Calculated properties

Formula & Method & Remark & Work of cleaving the perfect crystal on the boundary's planes [J/m²] \\
\hline
the (102)[010] symmetric tilt grain boundary in rutile TiO2 & DFT (r2SCAN) & not checked against measurements & 3.80 \\
Σ83 (992)[1-10] symmetric tilt grain boundary in bcc Ta & DFT (r2SCAN) & not checked against measurements & 5.48 \\
(771) grain boundary (Σ = 99, symmetric tilt about [11̄0]) in f.c.c. silver & DFT (r2SCAN) & not checked against measurements & 2.15 \\
Σ17(410)[001] STGB in bcc Nb & DFT (r2SCAN) & not checked against measurements & 4.91 \\
the (10-15) twin boundary in WC-type WC & DFT (r2SCAN) & not checked against measurements & 10.15 \\
the Σ3 (55-1)/(117)[1-10] asymmetric tilt grain boundary in CsCl-type IrAl & DFT (r2SCAN) & not checked against measurements & 5.07 \\
bcc Fe Σ13(510)[001] symmetric tilt GB & DFT (r2SCAN) & not checked against measurements & 4.87 \\
(505̄1) twin grain boundary in WC-structure MoP & DFT (r2SCAN) & not checked against measurements & 5.29 \\